1. baddeleyite-type hafnium oxide, scandium–vacancy complex (Sc_Hf–V_O), charge 0, spin 1/2, on the O site with 3 Hf at a mean 2.08 Å, about C1 symmetry, nucleus: Hf with 7 O at 2.05 to 2.25 Å, 3.38 Å from the atom with the most spin: r2SCAN on HSE06 geometries atomic spin population (Voronoi partitioning) 0.006 electrons
2. 3C-SiC (F-43m), Fe on Si's site, 3C polytype, charge -1, spin 5/2, about Td symmetry, nucleus: Fe with 4 C at 2.00 to 2.01 Å, part of the defect and with the most spin: HSE atomic spin population (Voronoi partitioning) 3.949 electrons, s contribution to the site's PAW-sphere spin magnetisation 0.022 electrons, p-orbital spin population in the atom's PAW sphere 0.139 electrons, d-projected spin magnetization within the atom's PAW sphere 3.643 electrons